{"compound": "AlN (aluminum nitride)", "system": "nearest-neighbor Hf(Al)–Ca(Al) pair, in the q = 0 charge state", "method": "r²SCAN", "Q_Al (Bader, single atom at r = 3.8 Å from the defect centre) [e]": 2.39, "Q_Al (Bader, single atom at r = 4.2 Å from the defect centre) [e]": 2.40, "Q_N (Bader, single atom at r = 4.3 Å from the defect centre) [e]": -2.39, "avg. Bader charge (2 Al sites, 4.5 Å from defect center) [e]": 2.40, "avg. Bader charge (2 Al sites, 4.6 Å from defect center) [e]": 2.40, "Q_Al (Bader, single atom at r = 6.2 Å from the defect centre) [e]": 2.40}
{"compound": "clean Al(111)", "system": "surface Al atom (bonded to 5 Al, and to C and Zn of the adsorbate; 0.6 Å above the adsorbate-free surface's top heavy atom) beside the adsorbed product of the step ZnEt* → Zn* + Et* (earlier: ZnEt2 dissociates at its bond to Et), surface coverage 0.91 nm⁻²", "method": "r²SCAN on r²SCAN+rVV10 geometries", "remark": "the product may have lower forms", "ground-state Bader charge of Al [e]": 1.15, "Al Bader charge (core-hole state, incl. hole charge) [e]": -0.19}